First-principles data

| compound | symmetry | case | theory | remark | surface energy [J/m2] |
|---|---|---|---|---|---|
| MgNi2In | P63/mmc | (10-10) surface, 7.4 Å film | r²SCAN+rVV10 | - | 2.0 |
| (110) Ti2TaMo3 surface | P4mm | 8.9 Å slab | r²SCAN+SOC | doubtful: it includes the strain energy of another functional's geometry | 2.4 |
| CaRh2Al2 | P4/mbm | (100) surface, 3.7 Å film | r²SCAN | - | 2.0 |
| (100) Pb3Sn2Se2Te3 surface | C2/m | 19.1 Å slab | LDA | doubtful: it includes the strain energy of another functional's geometry | 0.5 |
| V7Rh | I4/mmm | (100) surface, 10.4 Å film | r²SCAN | - | 2.8 |
| Li2TlCl3 | Immm | (010) surface, 7.7 Å film | PET-OMat-S (machine-learned potential) | - | 0.1 |
| (11-20) NiAgCu4Al2 surface | R3m | 6.2 Å slab | GGA-PBEsol | - | 1.5 |
| (110) TiRu2Ni3Al4 surface | P4mm | 6.3 Å slab | SevenNet-l3i5 (machine-learned potential) | - | 1.8 |
| (100) Ca6AgGa5 surface | Cmmm | 7.7 Å slab | BEEF-vdW | doubtful: it includes the strain energy of another functional's geometry | 0.7 |
| (100) Hf3Si2 surface | P4/mbm | 10.5 Å slab | SevenNet-0 (machine-learned potential) | - | 2.4 |
| (110) AuCu3 surface | Pmmm | 8.6 Å slab | r²SCAN | - | 1.3 |
| Sc2NiAl4Ge2 | I4/mmm | (101) surface, 7.8 Å film | vdW-DF3-opt1 | doubtful: it includes the strain energy of another functional's geometry | 1.5 |
| (010) AcCN2F surface | P2_1/m | 12.3 Å slab | r²SCAN+SOC | doubtful: it includes the strain energy of another functional's geometry | 0.8 |
| (110) Mn3Au4 surface | I4/mmm | 7.0 Å slab | PET-OMat-S (machine-learned potential) | not the ground state | 0.9 |
| (110) RuPdP surface | F-43m | 7.8 Å slab | optB88-vdW | - | 1.7 |
| (100) Sn2Te5 surface | C2/m | 11.7 Å slab | TM | doubtful: it includes the strain energy of another functional's geometry | 0.1 |
| AgCuGa4 | P4/mmm | (101) surface, 10.2 Å film | r²SCAN | - | 0.8 |
| (11-20) Al5PSb4 surface | R3m | 8.5 Å slab | LDA | doubtful: it includes the strain energy of another functional's geometry | 0.7 |
| germanium telluride (GeTe) | P4/m | (100) surface plane, 11.1 Å slab | AM05 | - | 0.1 |
| VRh3 | P63/mmc | (0001) surface, 12.8 Å film | HSE | doubtful: it includes the strain energy of another functional's geometry | 2.6 |
| (110) YSc4 surface | I4/mmm | 7.0 Å slab | HISS | doubtful: it includes the strain energy of another functional's geometry | 1.1 |
| (100) MgNd2Ni2 surface | P4/mbm | 3.7 Å slab | PBEsol+SOC | - | 1.1 |
| (100) CaNi2SiAs surface | I4mm | 7.9 Å slab | GGA-PBEsol | - | 1.4 |
| (0001) Ta3Se4 surface | P6_3/m | 8.5 Å slab | PET-OMat-S (machine-learned potential) | - | 0.9 |